DFT results

thermal ALD Ru on Ru(0001), pulse sequence RuOF4 → NH3 → H2, doses: 10 Pa for 2 s then 100 Pa for 10 s then 100 Pa for 10 s, with 5 s purges | a mean-field microkinetic model on r2SCAN+rVV10//rev-vdW-DF2 (worse than guessing on published processes) (remark: this model missed its lab check; depends on steps whose barriers are unknown; self-limited growth; the outcome rests on a by-product's vapour pressure, which is very unsure) | net GPC (Ru, 200 °C) 1.3 atoms/nm²
thermal ALD of RuSi on Ru/Si-terminated CsCl-type RuSi(110) from Ru(tmm)(CO)3, then Si2H6, doses: 10 Pa for 2 s then 100 Pa for 10 s, with 5 s purges, tmm: trimethylenemethane | a mean-field microkinetic model on r2SCAN+rVV10//rev-vdW-DF2 (worse than guessing on published processes) (remark: this model missed its lab check; the model has no sink for the precursor's carbon, so any that stays limits growth; no growth of RuSi, with solid SiC favoured; that may be false, as this functional puts deposition too far uphill; not yet steady) | net GPC (Ru, 200 °C) 0.00 atoms/nm² | net GPC (Si, 200 °C) 0.0053 atoms/nm² | net GPC (Ru, 300 °C) 0.00 atoms/nm² | net GPC (Si, 300 °C) 0.00 atoms/nm² | net GPC (Ru, 400 °C) 0.00 atoms/nm² | net GPC (Si, 400 °C) 0.0066 atoms/nm²